First-principles data

non-crystalline SiO2 with 4.1 surface OH groups per square nanometer, reaction O-H* + Hf(NMe2)4 → O-Hf(NMe2)3* + HNMe2 (Hf(NMe2)4 = tetrakis(dimethylamido)hafnium) at a full inhibitor layer of 1,2,4-triazole (bound by triazole + OH* → C2H2N3* + H2O; 3.4 per nm²), 1.45 nm² cell, gas at 10 Pa by transition-state theory on optB88-vdW//r²SCAN+rVV10 (remark: not checked against measurements; a higher saddle may lie on the way; an unconfirmed saddle; one patch of a glass that a learned potential made; other bonds change too; the slab has a lower form; with estimated vibrations) -> log₁₀ of the net reaction rate per surface site (s⁻¹) at 150 °C, side reactions ignored -3.7, log₁₀ of the net reaction rate per surface site (s⁻¹) at 250 °C, side reactions ignored -3.9, log₁₀ of the net reaction rate per surface site (s⁻¹) at 350 °C, side reactions ignored -4.0